DFT results

YSc2Ge (yttrium scandium germanide) [P2_1/c, monoclinic] | r²SCAN | volume: 23.7 Å³ per atom